{"formula": "polar o-phase (Pca21) HfO2 (110) film with 8 layers of metal ions and vacuum on both sides", "case": "c-axis polarization, 1 HF added to each side of the slab, in-plane cell area 36 Å²", "xc": "r²SCAN+rVV10", "remark": "not checked against measurements", "bond length averaged over cation layer 1 as counted from each of the two surfaces [Å]": 2.078, "bond length averaged over cation layer 2 as counted from each of the two surfaces [Å]": 2.124, "bond length averaged over cation layer 3 as counted from each of the two surfaces [Å]": 2.125, "bond length averaged over cation layer 4 as counted from each of the two surfaces [Å]": 2.130}
{"formula": "unsupported 4-cation-layer ZrO2 (010) slab cleaved from the monoclinic P21/c phase", "case": "zero adsorbate coverage", "xc": "r²SCAN+rVV10", "remark": "not checked against measurements; the film left that phase as it relaxed, and what it became depends on the search", "bond length averaged over cation layer 1 as counted from each of the two surfaces [Å]": 2.089, "bond length averaged over cation layer 2 as counted from each of the two surfaces [Å]": 2.144}